| Formula | Case | Functional | Remark | Result |
|---|---|---|---|---|
| amorphous In-Ga-Zn oxide (In:Ga:Zn = 2:2:1) | In atom (bonded to 5 O and 1 H; to 5 O without the defect; 2.00 Å from the defect) at interstitial H (charge -1; as H on metal; nearest metals In at 1.9 Å, In at 2.0 Å, Zn at 2.5 Å, Ga at 2.7 Å and Zn at 3.1 Å) | r2SCAN meta-GGA | such values missed their lab check, which had only other elements; a learned potential made the glass; usually not the lowest form at this charge; includes a lasting rearrangement of the glass | ¹¹⁵In NQCC (C_Q) -198 MHz; EFG tensor asymmetry 0.55 |
| a-InGaO (In:Ga = 3:1) | In atom (bonded to 6 O; 3.89 Å from the defect) at an O vacancy holding one H (charge -1; as H on metal; the missing O was bonded to 2 In and 2 Ga; nearest metals Ga at 2.0 Å, In at 2.2 Å, In at 2.4 Å, Ga at 2.5 Å and Ga at 3.3 Å) | HSE06 on r2SCAN geometries | such values missed their lab check, which had only other elements; a learned potential made the glass; it may ionize in a larger cell; metals trap two of the electrons, and in HSE06 such forms are almost never as stable as charge +1; includes a lasting rearrangement of the glass | ¹¹⁵In NQCC (C_Q) 140 MHz |
| a-In₂O₃ | In atom (bonded to 5 O; to 6 O without the defect; 2.52 Å from the defect) at an O vacancy holding one H (charge +1; as H on metal; the missing O was bonded to 4 In; nearest metals In at 1.9 Å, In at 2.2 Å, In at 2.3 Å, In at 2.5 Å and In at 3.7 Å) | HSE06 on r2SCAN geometries | such values missed their lab check, which had only other elements; a learned potential made the glass | ¹¹⁵In NQCC (C_Q) -296 MHz |
| non-crystalline InGaZnO₄ formed by cooling at 3 kelvin per picosecond | In atom (bonded to 5 O; 2.50 Å from the defect) (the lower in coupling of 2 such) at an O vacancy holding two H (charge +2; as one H on metal and a hydroxyl; the missing O was bonded to 2 In and 1 Zn; nearest metals In at 2.1 Å, Zn at 2.1 Å, In at 2.2 Å, Ga at 2.9 Å and Zn at 3.4 Å) | LAK on r2SCAN geometries | such values missed their lab check, which had only other elements; a learned potential made the glass | ¹¹⁵In NQCC (C_Q) 350 MHz |
| amorphous phase of In-Ga-Zn-O with 2:1:1 cation stoichiometry | In atom (bonded to 5 O; 2.87 Å from the defect) at an O vacancy holding two H (charge 0; as two H on metals; the missing O was bonded to 1 In, 1 Ga and 1 Zn; nearest metals Zn at 1.5 Å, Ga at 2.0 Å, In at 2.2 Å, Ga at 2.8 Å and Zn at 3.7 Å) | HSE06 on r2SCAN geometries | such values missed their lab check, which had only other elements; a learned potential made the glass | ¹¹⁵In NQCC (C_Q) 330 MHz |
| a-InZnO (In:Zn = 1:2) | In atom (bonded to 6 O; 2.81 Å from the defect) at an O vacancy holding two H (charge +2; as one H on metal and a hydroxyl; the missing O was bonded to 2 In and 2 Zn; nearest metals Zn at 2.0 Å, In at 2.1 Å, In at 2.6 Å, Zn at 3.0 Å and Zn at 3.0 Å) | LAK on r2SCAN geometries | such values missed their lab check, which had only other elements; a learned potential made the glass | ¹¹⁵In NQCC (C_Q) -285 MHz |
| amorphous phase of In-Ga-Zn-O with 2:1:2 cation stoichiometry | In atom (bonded to 5 O; 2.52 Å from the defect) at an O vacancy holding one H (charge -1; as H on metal; the missing O was bonded to 1 In, 1 Ga and 2 Zn; nearest metals Ga at 1.5 Å, In at 1.9 Å, Zn at 2.2 Å, In at 3.0 Å and In at 3.6 Å) | LAK on r2SCAN geometries | such values missed their lab check, which had only other elements; a learned potential made the glass; metals trap two of the electrons, and in HSE06 such forms are almost never as stable as charge +1; the sign means little, as η is near 1 | ¹¹⁵In NQCC (C_Q) -329 MHz |
| amorphous phase of In-Ga-Zn-O with 2:3:1 cation stoichiometry | In atom (bonded to 5 O; 3.35 Å from the defect) at an O vacancy (charge 0; the missing O was bonded to 1 In, 1 Ga and 1 Zn; nearest metals Ga at 1.4 Å, Zn at 2.0 Å, In at 2.0 Å, In at 3.3 Å and Zn at 3.4 Å) | r2SCAN meta-GGA | such values missed their lab check, which had only other elements; a learned potential made the glass | ¹¹⁵In NQCC (C_Q) -197 MHz; EFG tensor asymmetry 0.28 |
| amorphous In-Ga-Zn oxide (In:Ga:Zn = 1:2:1) | In atom (bonded to 6 O at 2.06 to 2.61 Å), defect-free, quenched sample 4 | LAK on r2SCAN geometries | such values missed their lab check, which had only other elements; a learned potential made the glass | ¹¹⁵In NQCC (C_Q) -205 MHz |
| a-InZnO (In:Zn = 1:1) | In atom (bonded to 6 O at 2.07 to 2.39 Å), pristine structure from quench run 4 | r2SCAN meta-GGA | such values missed their lab check, which had only other elements; a learned potential made the glass | ¹¹⁵In NQCC (C_Q) -258 MHz; EFG tensor asymmetry 0.74 |
| amorphous In-Ga-Zn oxide (In:Ga:Zn = 2:1:3) | In atom (bonded to 5 O; 2.61 Å from the defect) at an O vacancy holding one H (charge +1; as H on metal; the missing O was bonded to 1 In, 2 Ga and 1 Zn; nearest metals Ga at 1.8 Å, Zn at 2.0 Å, Ga at 2.3 Å, In at 2.6 Å and In at 3.3 Å) | r2SCAN meta-GGA | such values missed their lab check, which had only other elements; a learned potential made the glass | ¹¹⁵In NQCC (C_Q) 255 MHz; EFG tensor asymmetry 0.72 |
| amorphous phase of In-Ga-Zn-O with 4:1:1 cation stoichiometry | In atom (bonded to 5 O; 3.90 Å from the defect) at an O vacancy (charge 0; the missing O was bonded to 3 In and 1 Zn; nearest metals Zn at 1.9 Å, In at 2.0 Å, In at 2.1 Å, In at 2.3 Å and In at 3.7 Å) | LAK on r2SCAN geometries | such values missed their lab check, which had only other elements; a learned potential made the glass; it may ionize in a larger cell | ¹¹⁵In NQCC (C_Q) -210 MHz |
| amorphous In-Ga-Zn oxide (In:Ga:Zn = 5:1:3) | In atom (bonded to 6 O at 2.07 to 2.30 Å), defect-free, quenched sample 2 | HSE06 on r2SCAN geometries | such values missed their lab check, which had only other elements; a learned potential made the glass | ¹¹⁵In NQCC (C_Q) -218 MHz |
| amorphous phase of In-Ga-Zn-O with 3:1:2 cation stoichiometry | In atom (bonded to 4 O; to 5 O without the defect; 3.61 Å from the defect) at interstitial H (charge -1; as a hydroxyl; nearest metals Zn at 2.5 Å, Ga at 2.9 Å, In at 2.9 Å, Ga at 2.9 Å and In at 3.0 Å) | r2SCAN meta-GGA | such values missed their lab check, which had only other elements; a learned potential made the glass; it may ionize in a larger cell; metals trap two of the electrons, and in HSE06 such forms are almost never as stable as charge +1; the sign means little, as η is near 1 | ¹¹⁵In NQCC (C_Q) -301 MHz; EFG tensor asymmetry 0.96 |
| amorphous In-Zn oxide (In:Zn = 2:1) | In atom (bonded to 5 O; 3.66 Å from the defect) at interstitial H (charge -1; as H on metal; nearest metals In at 1.8 Å, In at 1.9 Å, Zn at 2.9 Å, In at 3.0 Å and Zn at 3.4 Å) | HSE06 on r2SCAN geometries | such values missed their lab check, which had only other elements; a learned potential made the glass; usually not the lowest form at this charge | ¹¹⁵In NQCC (C_Q) 258 MHz |
| amorphous In-Zn oxide (In:Zn = 1:3) | In atom (bonded to 6 O at 2.09 to 2.58 Å), defect-free, quenched sample 1 | r2SCAN meta-GGA | such values missed their lab check, which had only other elements; a learned potential made the glass | ¹¹⁵In NQCC (C_Q) 265 MHz; EFG tensor asymmetry 0.08 |
| amorphous phase of In-Ga-Zn-O with 5:1:6 cation stoichiometry | In atom (bonded to 5 O; 3.72 Å from the defect) at an O vacancy holding one H (charge +1; as H on metal; the missing O was bonded to 1 In and 3 Zn; nearest metals Zn at 1.8 Å, In at 2.1 Å, Zn at 2.4 Å, Zn at 2.4 Å and In at 3.6 Å) | r2SCAN meta-GGA | such values missed their lab check, which had only other elements; a learned potential made the glass | ¹¹⁵In NQCC (C_Q) 107 MHz; EFG tensor asymmetry 0.42 |
| amorphous In-Ga oxide (In:Ga = 1:1) | In atom (bonded to 5 O and 1 H; to 6 O without the defect; 2.09 Å from the defect) at an O vacancy holding one H (charge -1; as H on metal; the missing O was bonded to 1 In and 2 Ga; nearest metals In at 1.5 Å, Ga at 1.7 Å, Ga at 2.7 Å, Ga at 3.5 Å and In at 3.7 Å) | r2SCAN meta-GGA | such values missed their lab check, which had only other elements; a learned potential made the glass; metals trap two of the electrons, and in HSE06 such forms are almost never as stable as charge +1 | ¹¹⁵In NQCC (C_Q) 215 MHz; EFG tensor asymmetry 0.55 |
| amorphous In-Ga-Zn oxide (In:Ga:Zn = 3:1:1) | In atom (bonded to 6 O; to 5 O without the defect; 2.63 Å from the defect) at interstitial H (charge -1; as a hydroxyl; nearest metals Zn at 2.3 Å, Zn at 2.4 Å, Ga at 2.5 Å, Ga at 2.6 Å and In at 2.6 Å) | r2SCAN meta-GGA | such values missed their lab check, which had only other elements; a learned potential made the glass; it may ionize in a larger cell; metals trap two of the electrons, and in HSE06 such forms are almost never as stable as charge +1 | ¹¹⁵In NQCC (C_Q) 179 MHz; EFG tensor asymmetry 0.87 |
| a-InGaO (In:Ga = 1:2) | In atom (with a share of the trapped electrons; neighbours O at 2.13, 2.21, 2.27 and 2.57 Å; nearest metal In at 3.15 Å; 2.41 Å from the defect) at interstitial H (charge -1; as a hydroxyl; nearest metals In at 2.4 Å, In at 2.7 Å, In at 2.7 Å, In at 2.8 Å and In at 3.0 Å) | HSE06 on r2SCAN geometries | such values missed their lab check, which had only other elements; a learned potential made the glass; it may ionize in a larger cell; metals trap two of the electrons, and in HSE06 such forms are almost never as stable as charge +1; includes a lasting rearrangement of the glass | ¹¹⁵In NQCC (C_Q) 331 MHz; EFG tensor asymmetry 0.43 |
| amorphous phase of In-Ga-Zn-O with 4:2:3 cation stoichiometry | In atom (bonded to 5 O; 3.70 Å from the defect) at an O vacancy holding one H (charge +1; as H on metal; the missing O was bonded to 1 In, 1 Ga and 2 Zn; nearest metals Zn at 1.8 Å, Zn at 2.1 Å, In at 2.5 Å, Ga at 2.9 Å and Zn at 3.4 Å) | HSE06 on r2SCAN geometries | such values missed their lab check, which had only other elements; a learned potential made the glass; the sign means little, as η is near 1 | ¹¹⁵In NQCC (C_Q) 156 MHz |
| amorphous phase of In-Ga-Zn-O with 1:1:4 cation stoichiometry | In atom (bonded to 6 O at 2.11 to 2.42 Å), pristine structure from quench run 1 | r2SCAN meta-GGA | such values missed their lab check, which had only other elements; a learned potential made the glass; the sign means little, as η is near 1 | ¹¹⁵In NQCC (C_Q) -230 MHz; EFG tensor asymmetry 0.92 |
| amorphous phase of In-Ga-Zn-O with 10:1:1 cation stoichiometry | In atom (bonded to 4 O and 1 H; to 4 O without the defect; 1.97 Å from the defect) at an O vacancy holding two H (charge +2; as one H on metal and a hydroxyl; the missing O was bonded to 3 In and 1 Zn; nearest metals In at 1.9 Å, In at 2.3 Å, Zn at 2.6 Å, In at 2.8 Å and In at 3.4 Å) | HSE06 on r2SCAN geometries | such values missed their lab check, which had only other elements; a learned potential made the glass | ¹¹⁵In NQCC (C_Q) -318 MHz |
| a-InZnO (In:Zn = 1:5) | In atom (with a share of the trapped electrons; neighbours O at 2.10, 2.14, 2.17 and 2.18 Å; nearest metal Zn at 2.79 Å; 4.47 Å from the defect) at interstitial H (charge -1; as a hydroxyl; nearest metals Zn at 2.3 Å, Zn at 2.3 Å, In at 2.5 Å, Zn at 2.6 Å and Zn at 2.6 Å) | LAK on r2SCAN geometries | such values missed their lab check, which had only other elements; a learned potential made the glass; it may ionize in a larger cell; metals trap two of the electrons, and in HSE06 such forms are almost never as stable as charge +1; includes a lasting rearrangement of the glass; the sign means little, as η is near 1 | ¹¹⁵In NQCC (C_Q) 122 MHz; EFG tensor asymmetry 0.91 |
| a-InZnO (In:Zn = 5:1) | In atom (bonded to 5 O at 2.06 to 2.31 Å), pristine structure from quench run 2 | LAK on r2SCAN geometries | such values missed their lab check, which had only other elements; a learned potential made the glass | ¹¹⁵In NQCC (C_Q) 200 MHz |